1. Fe3Al2 (Fdd2, #43), -2.4% biaxial strain in the (010) plane: PBEsol first-shell Al bond distance (max.) 2.981 angstrom, perpendicular strain ε⊥ along the (010) normal 1.750 %
2. Ta3WAl12 (Immm, #71), +3% biaxial strain in the (001) plane: r2SCAN first-shell Al bond distance (max.) 2.923 angstrom, perpendicular strain ε⊥ along the (001) normal -0.851 %
3. Fe5Al6 (Immm): PBEsol first-shell Al bond distance (max.) 3.167 angstrom
4. Pt2Al (Pnma, #62), +1.2% biaxial strain in the (010) plane: r2SCAN first-shell Al bond distance (max.) 2.929 angstrom, perpendicular strain ε⊥ along the (010) normal -1.312 %
5. TaMoAuAl5 (Pmm2, #25), +0.5% biaxial strain in the (100) plane: r2SCAN first-shell Al bond distance (max.) 3.036 angstrom, perpendicular strain ε⊥ along the (100) normal -0.473 %
6. Fe2AlB2 (Cmmm): PBEsol first-shell Al bond distance (max.) 2.264 angstrom
7. Ag3Au5Al6 (Amm2, #38), at 5 GPa: r2SCAN first-shell Al bond distance (max.) 3.392 angstrom, dilatation ΔV/V -3.870 %
8. AlGa3P2As2 (Cm), at 3 GPa: r2SCAN first-shell Al bond distance (max.) 2.424 angstrom, dilatation ΔV/V -3.367 %
9. Co5PdAl6 (Cmmm, #65), +1.5% uniaxial strain along [010]: PBEsol first-shell Al bond distance (max.) 2.981 angstrom, strain averaged over the two transverse directions -0.484 %
10. Li4In2Al2Se3S5 (P1), +1% biaxial strain in the (100) plane: PBEsol first-shell Al bond distance (max.) 2.405 angstrom, perpendicular strain ε⊥ along the (100) normal -0.633 %
11. Ag2Al (Pmmn, #59), -0.5% biaxial strain in the (001) plane: r2SCAN first-shell Al bond distance (max.) 2.953 angstrom, perpendicular strain ε⊥ along the (001) normal 0.503 %
12. GaAl4AsSb4 (Imm2, #44), at 2 GPa: r2SCAN first-shell Al bond distance (max.) 2.651 angstrom, dilatation ΔV/V -3.166 %
13. InAl7N2P6 (Pmm2), -1.2% uniaxial strain along [010]: r2SCAN first-shell Al bond distance (max.) 2.392 angstrom, strain averaged over the two transverse directions 0.332 %
14. TiZn2Al5 (C2/m, #12), -1% biaxial strain in the (010) plane: r2SCAN first-shell Al bond distance (max.) 3.063 angstrom, perpendicular strain ε⊥ along the (010) normal 0.579 %
15. Ga2Al2NP3 (Cm), +1% biaxial strain in the (100) plane: HSE06 first-shell Al bond distance (max.) 2.096 angstrom, perpendicular strain ε⊥ along the (100) normal -0.442 %
16. AlBN2 (Pmm2, #25), at 4 GPa: r²SCAN+rVV10 first-shell Al bond distance (max.) 1.805 angstrom, dilatation ΔV/V -7.825 %
17. TiAg6Al5 (Cmmm), +1% biaxial strain in the (001) plane: r2SCAN first-shell Al bond distance (max.) 2.988 angstrom, perpendicular strain ε⊥ along the (001) normal -1.543 %
18. In3AlP3As (Cm, #8), -1.2% biaxial strain in the (010) plane: r2SCAN first-shell Al bond distance (max.) 2.439 angstrom, perpendicular strain ε⊥ along the (010) normal 0.843 %
19. BaCaAl4Se4Te4 (C222, #21): r2SCAN first-shell Al bond distance (max.) 2.655 angstrom
20. Ca2Pt2Al (Immm, #71), -0.75% uniaxial strain along [001]: r2SCAN first-shell Al bond distance (max.) 2.522 angstrom, strain averaged over the two transverse directions 0.163 %
21. WAlO4 (C2/m, #12), +2.4% biaxial strain in the (001) plane: HSE06 first-shell Al bond distance (max.) 1.938 angstrom, perpendicular strain ε⊥ along the (001) normal -2.240 %
22. CuAgAl2Te4 (P1, #1), +3% biaxial strain in the (001) plane: HSE06 first-shell Al bond distance (max.) 2.879 angstrom, perpendicular strain ε⊥ along the (001) normal -2.135 %
23. CoAl2SO8 (Cmmm, #65), +1.6% biaxial strain in the (001) plane: HSE06 first-shell Al bond distance (max.) 2.056 angstrom, perpendicular strain ε⊥ along the (001) normal -0.631 %
24. Al6N3P2As (Pmm2, #25), at 8 GPa: r2SCAN first-shell Al bond distance (max.) 2.338 angstrom, dilatation ΔV/V -5.463 %